Q: What does transition-state theory on RPBE with r²SCAN+rVV10's prefactor give for an adsorbed Mo monomer on Cu(100) stretched biaxially by 3% (remark: not checked against measurements)?
A: The rate per path of hopping in the easiest direction (25 °C) is 12000 s⁻¹, the rate per path of hopping in the easiest direction (100 °C) is 560000 s⁻¹, the rate per path of hopping in the easiest direction (250 °C) is 4.7e+07 s⁻¹ and the rate per path of hopping in the easiest direction (400 °C) is 5.4e+08 s⁻¹.

Q: What does transition-state theory on PBEsol with r²SCAN+rVV10's prefactor give for one Cu adatom on the Ru(0001) surface biaxially compressed by 3% (remark: not checked against measurements)?
A: The rate per path of hopping in the easiest direction (25 °C) is 2.9e+10 s⁻¹ and the rate per path of hopping in the easiest direction (100 °C) is 6.6e+10 s⁻¹.